DFT results

DFT (PBEsol) predicts that the band of the wag of SiH2 bonded to Cl and Ge (one mode per cell) at the reacting site after the step SiH2Cl2(g) → SiH2Cl* + Cl* (at neighbouring atoms of two dimers in one row (bare Ge and bare Ge)) on otherwise H-terminated Si(001)-2×1 (cell area 2.4 nm²) (remark: not checked against measurements; the product may have lower forms; rough, from few k-points) has an in-plane infrared intensity I_x + I_y per cell of 230 km/mol.